r2SCAN+rVV10 predicts that Mg-Hf co-doped wurtzite AlN with 12.5% Mg and 12.5% Hf on the cation sites (no applied stress, one SQS realization with cell contents Al₃₆Mg₆Hf₆N₄₈) has a mean Bader charge on Al atoms of 2.50 e, a mean Bader charge on Hf atoms of 2.33 e, a mean Bader charge on Mg atoms of 1.70 e and a mean Bader charge on N atoms of -2.37 e.

r2SCAN+rVV10 gives yttrium-doped Al₀.₆₇Sc₀.₃₃N, rocksalt phase, doping level 4.17% of cation sites (no applied stress, one SQS realization with cell contents Al₃₀Sc₁₆Y₂N₄₈) a mean Bader charge on Al atoms of 2.52 e, a mean Bader charge on Sc atoms of 1.89 e, a mean Bader charge on Y atoms of 1.96 e and a mean Bader charge on N atoms of -2.29 e.

r2SCAN+rVV10 predicts that La-substituted Al₀.₆₇Sc₀.₃₃N in the layered hexagonal phase, kept flat, with La at 16.7% cation-site occupancy (+1% biaxial strain relative to the wurtzite phase's (0001) plane, one Al₂₄Sc₁₆La₈N₄₈ SQS cell) has a mean Bader charge on Al atoms of 2.48 e, a mean Bader charge on Sc atoms of 1.87 e, a mean Bader charge on La atoms of 1.77 e and a mean Bader charge on N atoms of -2.16 e.

r2SCAN+rVV10 predicts that P21/c HfO₂ with 6.25% of the cations replaced by Al and 6.25% by P (no applied stress, one SQS realization with cell contents Hf₂₈Al₂P₂O₆₄) has a mean Bader charge on Al atoms of 2.59 e, a mean Bader charge on Hf atoms of 2.72 e, a mean Bader charge on P atoms of 3.87 e and a mean Bader charge on O atoms of -1.39 e.

r2SCAN+rVV10 predicts that wurtzite Al0.67Sc0.33N with Ge on 18.8% of the cation sites and compensating vacancies on 6.25% of the cation sites (stress-free, one quasi-random Al20Sc16Ge9N48 cell) has a mean Bader charge on Al atoms of 2.49 e, a mean Bader charge on Sc atoms of 1.89 e, a mean Bader charge on Ge atoms of 2.06 e and a mean Bader charge on N atoms of -2.05 e.